Computed values

We ran r²SCAN+rVV10 on RbTl2Sn2Cl7 (Imm2) and found that its electron density of states mass is 3.6 m_e, its effective density of conduction states at 300 K is 1.7e+20 per cm³, its distance to the next conduction band is 0.01 eV, its hole mass is 0.64 m_e, its hole density of states mass is 2.2 m_e and its effective density of valence states at 300 K is 8.3e+19 per cm³.

When Rb<sub>2</sub>Pb<sub>2</sub>Ti<sub>2</sub>O<sub>7</sub> (P-3m1) is calculated with r²SCAN, the mean Bader basin volume (Rb) is 26.0 Å³, the mean Bader basin volume (Pb) is 30.6 Å³, the mean Bader basin volume (Ti) is 8.6 Å³ and the mean Bader basin volume (O) is 18.2 Å³.

We ran r²SCAN on SiO<sub>2</sub> (Pna2<sub>1</sub>) and found that its nearest neighbours (Si–O) is 1.61 Å.

We ran r²SCAN+U shifted to the HSE06 gap on Mg2MnNb2O8 (C2/c) and found that its refractive index at long wavelengths is 2.07, its electronic permittivity is 4.30, its refractive index at 589 nm is 2.13, its birefringence at long wavelengths is 0.069, its birefringence at 589 nm is 0.076 and its Abbe number is 23.

We ran r²SCAN on MgNi<sub>5</sub>As<sub>2</sub> (Immm) and found that its unscreened plasma energy of free electrons is 3.00 eV, its least unscreened plasma energy over polarisations is 2.65 eV, its lowest plasmon is 18.35 eV, its plasmonic quality −ε1/ε2 at 633 nm is 0.37, its sunlight absorbed by an opaque piece is 40 % and its daylight through a 10 nm film is 27 %.

When LiPO<sub>3</sub> (P2<sub>1</sub>/c) is calculated with r²SCAN, the electrons per atom (filled shells, P 3p) is 1.1, the band centre from the valence band top (filled shells, P 3p) is -5.38 eV, the electrons per atom (filled shells, O 2p) is 5.1 and the band centre from the valence band top (filled shells, O 2p) is -2.60 eV.

When Mg<sub>2</sub>GeS<sub>4</sub> (I-42m) is calculated with r²SCAN, the energy above hull is 58 meV/atom, the cohesive energy is 3.84 eV/atom and the density is 2.46 g/cm³.

When Ba<sub>2</sub>CuAu<sub>3</sub>Sb<sub>4</sub> (P-4m2) is calculated with r²SCAN+rVV10, the unscreened plasma energy of free electrons is 4.17 eV, the least unscreened plasma energy over polarisations is 2.39 eV, the lowest plasmon is 11.45 eV, the sunlight absorbed by an opaque piece is 48 %, the daylight through a 10 nm film is 27 % and the width of hyperbolic range is 0.00 eV.

We ran r²SCAN+U on Cs<sub>2</sub>CoSiO<sub>4</sub> (Cmc2<sub>1</sub>) and found that its mean Bader charge (Cs) is 0.86 e, its mean Bader charge (Co) is 1.31 e, its mean Bader charge (Si) is 3.29 e and its mean Bader charge (O) is -1.58 e.

We ran r²SCAN on LiSiB<sub>6</sub> (Cmce) and found that its elastic constant (C11) is 371 GPa, its elastic constant (C12) is 55.5 GPa, its elastic constant (C13) is 52.5 GPa, its elastic constant (C22) is 367 GPa, its elastic constant (C23) is 46.8 GPa and its elastic constant (C33) is 478 GPa.

When Sm<sub>2</sub>AlGe<sub>6</sub> (C2/m) is calculated with r²SCAN, the mean Bader charge (Sm) is 1.48 e, the mean Bader charge (Al) is 1.69 e and the mean Bader charge (Ge) is -0.77 e.

When Ba2SrGa2 (Immm) is calculated with r²SCAN, the permittivity at 633 nm (ε1) is -0.66 and the permittivity at 633 nm (ε2) is 13.

We ran r²SCAN on CaGdCuSeS<sub>2</sub> (Cmcm) and found that its hole mass (along a) is 0.62 m_e, its hole mass (along c) is 1.2 m_e and its hole mass (along b) is 12 m_e.

We ran HSE on BaSm<sub>2</sub>ZnO<sub>5</sub> (Pnma) (remark: 4f levels left out) and found that its calculated band gap is 4.55 eV.

We ran r²SCAN on Mg<sub>2</sub>RhAl<sub>4</sub>Ge<sub>2</sub> (I4/mmm) and found that its plasma frequency is 3.36 eV, its rms Fermi velocity is 7.36 ×10⁵ m/s, its resistivity times mean free path is 34.8 ×10⁻¹⁶ Ω m², its lowest plasma frequency is 1.81 eV, its highest plasma frequency is 3.91 eV and its resistivity times mean free path along best axis is 26.2 ×10⁻¹⁶ Ω m².

We ran r²SCAN on LaPd<sub>4</sub>As<sub>2</sub> (Cmmm) and found that its colour CIELAB (L*) is 75, its colour CIELAB (a*) is 3, its colour CIELAB (b*) is 0.00 and its colour CIELAB (C*) is 3.

When Ca<sub>3</sub>NiGa<sub>3</sub> (C2/m) is calculated with r²SCAN, the nearest neighbours (Ni–Ga) is 2.37 Å, the nearest neighbours (Ga–Ga) is 2.67 Å and the nearest neighbours (Ca–Ga) is 3.08 Å.

We ran r²SCAN on Pt5SiAs (P4/mmm) and found that its field gradient Vzz (Si) is 0.29 ×10²¹ V/m², its field gradient's asymmetry (Si) is 0.00, its field gradient Vzz (As) is 6.35 ×10²¹ V/m², its field gradient's asymmetry (As) is 0.00, its quadrupole coupling size (As) is 47.7 MHz and its highest NQR line (As) is 23.9 MHz.

When TlNiIO<sub>6</sub> (P312) is calculated with r²SCAN, the states at the Fermi level is 0.068 per eV per atom.

When Pa2O2SeS2 (R-3m) is calculated with r²SCAN+rVV10, the nearest neighbours (Pa–O) is 2.22 Å, the nearest neighbours (Pa–S) is 2.75 Å and the nearest neighbours (O–Se) is 3.02 Å.

We ran r²SCAN on CaIrGe<sub>2</sub> (Immm) and found that its states at Fermi level with spin-orbit coupling is 0.52 per eV per atom.

We ran r²SCAN+rVV10 on Eu<sub>5</sub>Bi<sub>3</sub> (P6<sub>3</sub>/mcm) and found that its field gradient Vzz (Bi) is 16.7 ×10²¹ V/m², its field gradient's asymmetry (Bi) is 0.26, its quadrupole coupling size (Bi) is 171 MHz and its highest NQR line (Bi) is 28.3 MHz.

When V<sub>2</sub>CrRu (Fm-3m) is calculated with r²SCAN, the colour CIELAB (L*) is 83, the colour CIELAB (a*) is 0.00, the colour CIELAB (b*) is -1 and the colour CIELAB (C*) is 1.

When LaFeNi<sub>2</sub> (R-3m) is calculated with r²SCAN, the nearest neighbours (Fe–Ni) is 2.40 Å and the nearest neighbours (La–Ni) is 2.85 Å.